DFT results

We ran r²SCAN on the Hᵢ-Sn_Hf associate in monoclinic hafnium oxide (net spin moment: 1 μB for charge 0, 0 μB for charge -1, metastable defect configuration for charge 0) (remark: one charge is never the lowest (negative U); it has rearranged away from the named sites; such values missed their lab check) and found that its ΔE_rel at q = 0, initial geometry q = -1 is 1.45 eV, its S_HR in charge state 0, from the geometry of charge state -1 is 44, its effective vibrational energy ħΩ of the charge 0 state along the 0/-1 configuration coordinate is 28 meV, its ΔE_rel at q = -1, initial geometry q = 0 is 1.79 eV, its S_HR in charge state -1, from the geometry of charge state 0 is 44 and its effective vibrational energy ħΩ of the charge -1 state along the 0/-1 configuration coordinate is 37 meV.
When one impact of a neutral 50 eV Ar atom on Si(111), with one H on each top Si atom, after 7.8 exchanges per nm² of H for F (incident along the normal, on a line that passes 1.72 Å from F 1.6 Å above the top and 1.72 Å from Si at the top, slab at 0 K, depths below the host's highest atom, negative above it) is calculated with r²SCAN molecular dynamics (remark: one trajectory, not a mean), the net potential-energy increase ΔE_p after 0.8 fs is -0.02 eV, the net potential-energy increase ΔE_p after 5 fs is 0.07 eV, the net potential-energy increase ΔE_p after 9.2 fs is 0.75 eV, the net potential-energy increase ΔE_p after 13.4 fs is 2.72 eV, the net potential-energy increase ΔE_p after 17.7 fs is 4.43 eV and the net potential-energy increase ΔE_p after 22.1 fs is 7.23 eV.
When the Ga_Al-C_O associate in alpha-alumina (R-3c, no. 167) (charge -1, spin 1/2, about C1 symmetry, nucleus: O with 3 Al at 1.85 to 1.93 Å and 1 Ga at 1.94 Å, 3.01 Å from the atom with the most spin) is calculated with r²SCAN on HSE06 geometries (remark: in a test radical the isotropic part was over 25% off the all-electron value), the a_iso(¹⁷O) is -9.51 MHz and the ¹⁷O anisotropic HFCC A_aniso (A∥ = A_iso + 2A_aniso) is -2.77 MHz.
We ran r²SCAN ΔSCF on HSE06 geometries on a C atom (bonded to 1 C at 1.37 Å and 2 Si at 1.78 Å; bonded to the added C; 5.9 Å into the 4H-SiC from the interface at the Si face (0001) of 4H-SiC) at interstitial C (charge 0; spin moment 2 μB; 6.8 Å into the 4H-SiC from the interface at the Si face (0001) of 4H-SiC) in a stack of SiO₂ on 4H-SiC(0001) and (000-1) (remark: atoms' shifts narrowly missed their lab check; one small model of the interface; the mean of any spin-split line) and found that its C 1s binding energy shift with respect to the average in the interior of defect-free 4H-SiC is -0.33 eV.
We ran r²SCAN with semicore states on an In atom (bonded to 6 O at 2.06 to 2.48 Å) in amorphous In-Ga oxide (In:Ga = 3:1) (defect-free, quenched sample 5) (remark: such values missed their lab check, which had only other elements; a learned potential made the glass) and found that its ¹¹⁵In nuclear quadrupole coupling constant (C_Q) is 326 MHz.
When the Cᵢ-Ga_Si associate in 4H-silicon carbide (P6₃mc, no. 186) (4H polytype, charge 0, spin 1/2, on the quasi-cubic site of Si, about Cs symmetry, nucleus: Si with 4 C at 1.86 to 1.90 Å, 3.27 Å from the atom with the most spin, mean of 2 alike) is calculated with DD-PBE0 on HSE06 geometries, the Voronoi atomic spin population ρ is 0.006 electrons.
We ran r²SCAN+rVV10 on Hf(NMe2)4 adsorbed on AlN(0001), with OH on three in four of the top Al atoms and H2O on the rest (intact molecule, surface coverage 1.00 nm^-2) (remark: not checked against measurements; the slab has an unscreened polarization field; the surface is metastable, as it has a lower form; at best metastable, as a reacted form is lower in r2SCAN+rVV10) and found that its electronic adsorption energy ΔE_ads, exothermic negative is -1.24 eV.
When the etch step (*Ge)(*GeH)2GeH + HF(g) + H2O(g) → (*GeH)2GeHF + *GeH + H2O(g) (HF breaking the Ge-Ge back bond, with H2O as the proton's relay) on Ge(110):H (1 H per top Ge) (1.36 nm² surface cell) is calculated with r²SCAN+rVV10 (remark: this method missed its lab check on barriers), the activation barrier relative to the adsorbed reactants is 1.69 eV, the saddle-point energy relative to the separated-reactant asymptote is 0.98 eV, the reverse activation energy relative to the adsorbed products is 0.88 eV and the overall energy barrier (largest increase from any state to a subsequent one, including desorption) is 1.69 eV.
We ran r²SCAN with semicore states on an O atom (bonded to 1 In, 1 Ga and 1 Zn at 1.80 to 2.20 Å) in amorphous mixed oxide of indium, gallium and zinc in the atomic proportions 1:4:1 (defect-free quenched configuration #6) (remark: such values missed their lab check; a learned potential made the glass) and found that its C_Q (e²qQ/h) of ¹⁷O is -3.94 MHz.
When an In atom (bonded to 5 O at 2.08 to 2.16 Å) in amorphous In-Ga-Zn oxide (In:Ga:Zn = 3:1:1) (defect-free, quenched sample 8) is calculated with r²SCAN with semicore states (remark: such values missed their lab check, which had only other elements; a learned potential made the glass), the ¹¹⁵In nuclear quadrupole coupling constant (C_Q) is 234 MHz.
When an O atom (bonded to 2 In and 2 Zn; 3.40 Å from the defect) at an O vacancy (charge +2; the missing O was bonded to 1 In and 3 Zn; nearest metals Zn at 2.2 Å, In at 2.3 Å, Zn at 2.3 Å, Zn at 2.9 Å and Zn at 3.7 Å) in amorphous mixed oxide of indium, gallium and zinc in the atomic proportions 5:1:6 is calculated with r²SCAN (remark: such values missed their lab check; a learned potential made the glass; includes a lasting rearrangement of the glass), the C_Q (e²qQ/h) of ¹⁷O is 2.38 MHz and the quadrupolar asymmetry is 0.41.
When the aqueous [Hg(SO₄)(OH)(H₂O)₂]⁻ ion (distorted seesaw, singlet, ligand bound by 1 sulfuryl O; ligand, in any protonation state: sulfate) is calculated with ωB97M-V/SMD//B3LYP-D4 with no outer waters, the Wiberg bond index between Hg and the ligand's sulphuryl O is 0.32 and the Hg–hydroxido Wiberg BO is 0.48.